DFT results

When a regular Si-Si bond with added H and F near the interface of nitrided SiO2 on Si(001) (1.2 Å from interface 1 on the Si side) is calculated with HISS (remark: one site in one model; shallow levels aren't counted), the defect charge stable across the Si bandgap is 0.00 e. When an O vacancy with added 2 H near the interface of HfO2/SiO2 on Si(001) (model 2) (distance from interface 1 0.0 Å, within Si, upper (001) face adjoining SiO2) is calculated with HSE06 (remark: one site in one model; shallow levels aren't counted), the defect charge stable across the Si bandgap is 0.00 e. When the F-decorated N dangling bond at an Si–N–Si site close to the Si3N4-on-Si(001) interface (within non-crystalline Si3N4, 1.4 Å from interface no. 2) is calculated with HISS (remark: one site in one model; shallow levels aren't counted; a lower structure may be missing), the defect charge stable across the Si bandgap is 0.00 e. When dangling bond on a Si atom bonded to three Si, with added NH2, near the interface of Si2N2O on Si(001) (1.0 Å from interface 2 on the Si side) is calculated with HSE06 (remark: one site in one model; shallow levels aren't counted; a lower structure may be missing; the passivant also bonds to other atoms; its depth differs with its charge), the defect charge stable across the Si bandgap is 0.00 e.